DFT-r2SCAN predicts that TaZr2MoP4 (space group Pmm2) has a mass per unit volume of 7.162 g/cm3, a mean nearest-neighbour distance of 2.561 Å, a cell parameter a of 3.333 Å, a lattice parameter b of 3.399 Å, a unit-cell edge length c of 11.94 Å and a Zr-site bond length averaged over the 6 nearest neighbours of 2.640 Å.

PET-OMat-S (machine-learned potential) predicts that CoIrNi4Cu2 (space group I4/mmm) has an average volume per atom of 11.6 Å3/atom.

DFT-r2SCAN gives SiGe (space group Fmmm) (at 1 GPa) a cell parameter a of 3.902 Å, a lattice parameter b of 9.451 Å, a unit-cell edge length c of 9.668 Å, a mass per unit volume of 3.753 g/cm3, a mean nearest-neighbour distance of 2.380 Å and a shortest Ge–neighbor distance in the first coordination shell of 2.416 Å.

DFT-r2SCAN predicts that LiPbCl3 (space group Pm) has an average volume per atom of 29.0 Å3/atom.

DFT-r2SCAN gives AlGa3P2AsSb (space group Pmm2) an average volume per atom of 22.9 Å3/atom.

PET-OMAD-S (machine-learned potential) predicts that Ti2Sn (space group P6_3/mmc) (remark: without LO-TO splitting) has an ω_max(Γ) of 290 cm^-1.

DFT (LDA) predicts that Hf2GaC (space group R-3m) (-0.75% uniaxial strain along [11-20]) has a density of states N(E) averaged over approximately E_F ± 0.2 eV of 0.289 states/eV per atom and a mean magnitude of the group velocity on the Fermi surface of 6.167 10⁵ m/s.

DFT-r2SCAN predicts that Hf3ZrCN3 (space group Pmmm) has an E_form of -1.83 eV/atom.

DFT-HSE06 gives ZrScAg2Ga2 (space group C2/m) a calculated band gap of 0.00 eV.

DFT-HSE06 gives AuCu (space group I4_1/amd) a density of states N(E) averaged over approximately E_F ± 0.2 eV of 0.221 states/eV per atom and a mean magnitude of the group velocity on the Fermi surface of 14.07 10⁵ m/s.

DFT-PBEsol predicts that BaCd2Sb (space group P4mm) has a density of states N(E) averaged over approximately E_F ± 0.2 eV of 0.494 states/eV per atom, a mean magnitude of the group velocity on the Fermi surface of 4.489 10⁵ m/s, an isotropic shear modulus μ (Hill approximation) of 6.45 GPa, an aggregate Young's modulus Y (VRH) of 18.20 GPa, a single-crystal elastic constant C11 of 65.35 GPa and a single-crystal elastic constant C12 of 19.37 GPa.

DFT (LDA) predicts that AgMgSn (space group I4mm) (on the lattice of AgInSn) has a density of states N(E) averaged over approximately E_F ± 0.2 eV of 0.379 states/eV per atom.